Computed values

clean rutile TiO2(110), ordered monolayer of the carboxylic acid C12H24O3 (R-COOH → RCOO* + H*, R = 11-hydroxyundecyl, H* on a surface anion), 2.61 × 10¹⁴ molecules/cm², 1 per cell by rev-vdW-DF2 (remark: this kind of calculation missed its lab check; sensitive to the slab's thickness) -> monolayer thickness (top atom of the uncoated surface to top atom of the molecules, excluding H) 8.7 Å